Sc4SeS3 (Pm-3m) | optB88-vdW (remark: doubtful: it includes the strain energy of another functional's geometry) | energy of mixing ΔE_mix (reference states: ScS and ScSe, both in space group Fm3̄m): 25.46 meV/atom
Sc₂SeS (P4/mmm) | SCAN (remark: doubtful: it includes the strain energy of another functional's geometry) | energy of mixing ΔE_mix (reference states: ScS and ScSe, both in space group Fm3̄m): 26.74 meV/atom